DFT results

compound & case & theory & remark & result \\
\hline
P21/c monoclinic HfO2 with 12.5% La and 6.25% Si cation-site substitution and 3.12% compensating O-site vacancies & 0 GPa, Hf26La4Si2O62 quasirandom supercell, single configuration & r2SCAN+rVV10 & a more distorted form of the stress-free monoclinic phase is lower & effective number of nearest neighbors of La 6.4; mean bond distance of La to its bonded neighbours 2.385 Å; effective number of nearest neighbors of Hf 6.3; mean bond distance of Hf to its bonded neighbours 2.114 Å; effective number of nearest neighbors of Si 4.7; mean bond distance of Si to its bonded neighbours 1.736 Å \\
(La, W)-codoped t-ZrO2 (P42/nmc) with dopants on 12.5% and 6.25% of cation sites, respectively & 0 GPa, Zr26La4W2O64 quasirandom supercell, single configuration & r2SCAN+rVV10 & the tetragonal cell is distorted, and is tetragonal only on average & effective number of nearest neighbors of La 7.6; mean bond distance of La to its bonded neighbours 2.420 Å; effective number of nearest neighbors of Zr 6.4; mean bond distance of Zr to its bonded neighbours 2.151 Å; effective number of nearest neighbors of W 5.1; mean bond distance of W to its bonded neighbours 1.877 Å \\